First-principles data

Formula  Case  Theory  Remark  Stable charge with the Fermi level at the VBM of bixbyite In2O3 [e]
V_O–N complex near the a-Al<sub>2</sub>O<sub>3</sub>/bixbyite In<sub>2</sub>O<sub>3</sub>(001) interface  4.7 Å from interface 1, on the bixbyite In<sub>2</sub>O<sub>3</sub> side  HISS  one site in one model; shallow levels aren't counted; the passivant doesn't stay bonded at the defect; the defect moves or rebonds away from this site; includes a wider rearrangement of the stack; a more oxidized form may be more stable  5